compound & symmetry & functional & bulk modulus [GPa] \\
\hline
orthorhombic N₂ScY & Pmmm, No. 47 & PET-OMAD-S (machine-learned potential) & 180 \\